[r²SCAN] InGaZnO4 in a low-density amorphous state at 5.53 g/cm³, O atom (bonded to 3 In at 2.04 to 2.19 Å), quenched structure 3, no defects (remark: such values missed their lab check; a learned potential made the glass): quadrupole coupling C_Q of ¹⁷O = 4.94 MHz, field-gradient asymmetry η = 0.89